At the r2SCAN level, Cu on Ru's site in Ru [P63/mmc] (96-site supercell) shows a Cu Bader charge of 0.06 e, a minimum Cu-Ru distance of 2.65 angstrom, a displacement of Cu from the ideal lattice site of 0.00 angstrom, a number of atoms in the first coordination shell around Cu of 12, a defect relaxation volume of -1.2 Å3 and a minimum principal value of the elastic dipole tensor Pij of -2.9 eV.
At the PBEsol level, the band of the Si-O stretch of OH bonded to Si (2 modes per cell) at the reacting site before the step Mg-O-H* + Hf(NMe2)4 → Mg-O-Hf(NMe2)3* + HNMe2 (earlier: MgCp2 binds at O-H and loses Cp as CpH, then H2O replaces the grafted group's Cp with OH, releasing CpH) on α-cristobalite SiO2(101) surface with 4.9 single silanol groups per nm² (1.6 nm² supercell) (remark: such values missed their lab check in r2SCAN+rVV10; other bonds also changed, which the equation doesn't show) shows an intensity-weighted ⟨ν̃_harm⟩ of 878 1/cm.
According to r2SCAN, cleavage along a (110) plane doped with Cu at Ni sites in NiAl (nickel monoaluminide) [Pm-3m] (Cu coverage 2.16 nm⁻², i.e. 1 per 4 surface primitive cells, neutral supercell, 2.02 Å interplanar spacing at the cut, both fracture faces terminated by Ni and Al) has a cohesive stress at a rigid separation of 2.2 Å of 3.41 GPa.
According to r²SCAN+rVV10, one H2O molecule in amorphous GeSe2 (at one cell's bottleneck, centred 2.05 Å from the nearest atom of the undisturbed glass, closest contact H to Se 2.26 Å) (remark: a learned potential made the glass; a lower path may be missing) has a jump distance of 4.4 angstrom, a maximum displacement of any glass atom between the initial and final states of the hop of 0.9 angstrom, a single-hop migration barrier from the shallower site (coarser settings) of 0.28 eV and a diffusion barrier of that individual hop from its more stable site, with coarser settings of 0.75 eV.